the dissociation of PtF5 into PtF4 and F in the gas phase was studied in PBE0-D3(BJ)//ωB97X-D3(BJ) (remark: not checked against measurements), where its 0 K bond dissociation energy equals 1.28 eV. Within PBE0-D3(BJ)//ωB97X-D3(BJ), the dissociation of SbH2Cl into SbHCl and H in the gas phase (remark: not checked against measurements) is found to have a 0 K bond dissociation energy of 2.60 eV. Within r2SCAN-D4//ωB97X-D3(BJ), the gas-phase dissociation InMe2(NEt2) → InMe2 + NEt2 (remark: not checked against measurements) is found to have a 0 K bond dissociation energy of 2.38 eV. the dissociation of GeBrI2 into GeBrI and I in the gas phase was studied in ωB97M-V//ωB97X-D3(BJ) (remark: not checked against measurements), where its 0 K bond dissociation energy equals 0.87 eV.